Simulation summary

formula & case & theory & remark & result \\
\hline
a free-standing (001) film of 2 cation layers cut from monoclinic (P21/c) ZrO2 & in-plane lattice relaxed, with areas as cut, bare & LDA on r2SCAN+rVV10 geometries & not checked against measurements; the film left that phase as it relaxed, and what it became depends on the search & surface excess energy per unit area relative to the parent crystal, averaged over both sides 0.984 J m-2; ΔE vs. bulk monoclinic (P21/c) 824.1 meV per cation; magnitude of the vacuum-level offset between the two faces 0.00 eV \\
free-standing (112) slab of tetragonal (P42/nmc) HfO$_{2}$ with 8 cation layers & indexed on a 3.6 × 3.6 × 5.2 Å cell, at +3% biaxial strain, bare & one-shot HSE06 on r2SCAN+rVV10 orbitals and geometries & not checked against measurements; the film left that phase as it relaxed, and what it became depends on the search & surface excess energy per unit area, averaged over both sides and referenced to the equally strained crystal 1.054 J m-2; total energy referenced to the zero-strain bulk monoclinic phase (space group P21/c) 513.2 meV per cation \\
a free-standing (101) film of 2 cation layers cut from tetragonal (P42/nmc) Hf0.5Zr0.5O2 & indexed on a 3.6 × 3.6 × 5.2 Å cell, Hf and Zr in alternate planes, in-plane lattice relaxed, with areas as cut, bare & PBEsol on r2SCAN+rVV10 geometries & not checked against measurements; the film left that phase as it relaxed, and what it became depends on the search & surface excess energy per unit area relative to the parent crystal, averaged over both sides 0.793 J m-2; ΔE vs. bulk monoclinic (P21/c) 664.6 meV per cation; magnitude of the vacuum-level offset between the two faces 0.00 eV \\